DFT (r2SCAN) predicts that the 121Sb Mössbauer spectrum of Ba2Pd4GaSb3 in P-4m2 has a site-averaged isomer shift δ_IS (rel. to InSb) of 0.85 mm/s. r²SCAN+rVV10 predicts that the 121Sb Mössbauer spectrum of Sn3Sb4 in R-3m has a site-averaged isomer shift δ_IS (rel. to InSb) of -1.56 mm/s. r²SCAN+rVV10 gives 121Sb Mössbauer spectroscopy of Ca3HoSb3 in #9 a site-averaged isomer shift δ_IS (rel. to InSb) of 1.50 mm/s. DFT (r2SCAN) gives 121Sb Mössbauer spectroscopy of YCu2Sb2 in #63 a site-averaged isomer shift δ_IS (rel. to InSb) of 0.17 mm/s. r²SCAN+rVV10 gives the 121Sb Mössbauer spectrum of Ba3Ga2Sb4 in C2/m a site-averaged isomer shift δ_IS (rel. to InSb) of 0.11 mm/s. r²SCAN+rVV10 gives the 121Sb Mössbauer spectrum of Y8Sb3Te4 in C2/m a site-averaged isomer shift δ_IS (rel. to InSb) of 1.64 mm/s. r²SCAN+rVV10 predicts that 121Sb Mössbauer spectroscopy of Y3HfSb4 in #13 has a site-averaged isomer shift δ_IS (rel. to InSb) of 1.59 mm/s. DFT (r2SCAN) predicts that 121Sb Mössbauer spectroscopy of BaPdCuSb2 in #129 has a site-averaged isomer shift δ_IS (rel. to InSb) of 0.20 mm/s. r²SCAN+rVV10 gives 121Sb Mössbauer spectroscopy of Ca3Pd2Sb4 in #12 a site-averaged isomer shift δ_IS (rel. to InSb) of 0.04 mm/s. DFT (r2SCAN) gives the 121Sb Mössbauer spectrum of Zr2TiNi4Sb4 in Pm a site-averaged isomer shift δ_IS (rel. to InSb) of 1.74 mm/s. r²SCAN+rVV10 gives the 121Sb Mössbauer spectrum of Y4GeSb2Se in P2/m a site-averaged isomer shift δ_IS (rel. to InSb) of 1.45 mm/s. r²SCAN+rVV10 gives 121Sb Mössbauer spectroscopy of Ba2AgAuSb2 in #187 a site-averaged isomer shift δ_IS (rel. to InSb) of 1.20 mm/s. r²SCAN+rVV10 predicts that 121Sb Mössbauer spectroscopy of SrCoSb2 in #11 has a site-averaged isomer shift δ_IS (rel. to InSb) of 0.01 mm/s. DFT (r2SCAN) predicts that 121Sb Mössbauer spectroscopy of Sb5(PO4)6 in #1 has a site-averaged isomer shift δ_IS (rel. to InSb) of -2.37 mm/s. DFT (r2SCAN) predicts that 121Sb Mössbauer spectroscopy of Zr2CuSb3 in #115 has a site-averaged isomer shift δ_IS (rel. to InSb) of 0.67 mm/s. DFT (r2SCAN) gives 121Sb Mössbauer spectroscopy of Sr3Cu4Sb4 in #71 a site-averaged isomer shift δ_IS (rel. to InSb) of 1.10 mm/s.